DFT results

gas-phase dissociative ionization e⁻ + ZrCl3(OtBu) → ZrCl2(OtBu)⁺ + Cl + 2 e⁻ by B2GP-PLYP-D3(BJ)//ωB97X-D3(BJ) (remark: not checked against measurements) -> reaction threshold energy from thermochemistry at 0 K 11.94 eV
gas-phase ion-pair formation e⁻ + tBu-amd → CH3C(N)NC(CH3)3⁻ + tBu⁺ + e⁻, parent molecule: the neutral radical of the N,N'-di-tert-butylacetamidinato ligand by ωB97M-V//ωB97X-D3(BJ) (remark: not checked against measurements) -> reaction threshold energy from thermochemistry at 0 K 7.53 eV
electron-impact fragmentation of MoF4Cl gas into the cation MoF3Cl⁺ and the atomic anion F⁻ by CCSD(T)//ωB97X-D3(BJ) (remark: not checked against measurements; some of this molecule's thresholds have a large triples correction) -> reaction threshold energy from thermochemistry at 0 K 9.86 eV
electron-impact ion-pair formation from gas-phase CH3CF2CH3 yielding CH3CF2⁺ and CH3⁻, parent molecule: 2,2-difluoropropane by PBE0-D3(BJ)//ωB97X-D3(BJ) (remark: not checked against measurements) -> reaction threshold energy from thermochemistry at 0 K 11.74 eV
gas-phase dissociative electron attachment e⁻ + InMe2(NiPr2) → InMe2 + NiPr2⁻ by ωB97M-V//ωB97X-D3(BJ) (remark: not checked against measurements) -> reaction threshold energy from thermochemistry at 0 K 1.95 eV
electron-impact fragmentation of BHCl gas into the cation BH⁺ and the atomic anion Cl⁻ by B2GP-PLYP-D3(BJ)//ωB97X-D3(BJ) (remark: not checked against measurements) -> reaction threshold energy from thermochemistry at 0 K 10.51 eV
the gas-phase ion-pair formation e⁻ + HfCp(OMe)3 → Hf(OMe)3⁺ + Cp⁻ + e⁻ by ωB97M-V//ωB97X-D3(BJ) (remark: not checked against measurements) -> reaction threshold energy from thermochemistry at 0 K 8.38 eV
gas-phase ion-pair formation e⁻ + TaCl(OMe) → TaCl⁻ + OCH3⁺ (rearranged) + e⁻ by r2SCAN-D4//ωB97X-D3(BJ) (remark: not checked against measurements; a ground state's spin is unsure) -> reaction threshold energy from thermochemistry at 0 K 11.74 eV
gas-phase ion-pair formation e⁻ + BCl(NMe2) → B(NMe2)⁺ + Cl⁻ + e⁻ by r2SCAN-D4//ωB97X-D3(BJ) (remark: not checked against measurements) -> reaction threshold energy from thermochemistry at 0 K 8.59 eV
dissociative electron attachment to gas-phase BHF yielding BH⁻ + F by PBE0-D3(BJ)//ωB97X-D3(BJ) (remark: not checked against measurements) -> reaction threshold energy from thermochemistry at 0 K 6.18 eV
gas-phase DEA channel ZnCl(OCH2CF3) + e⁻ → ZnCl⁻ + OCH2CF3 by PBE0-D3(BJ)//ωB97X-D3(BJ) (remark: not checked against measurements) -> reaction threshold energy from thermochemistry at 0 K 1.45 eV
production of OH⁻ plus TiO by dissociative attachment of a free electron to vapor-phase TiO(OH) by CCSD(T)//ωB97X-D3(BJ) (remark: not checked against measurements; some of this molecule's thresholds have a large triples correction) -> reaction threshold energy from thermochemistry at 0 K 2.92 eV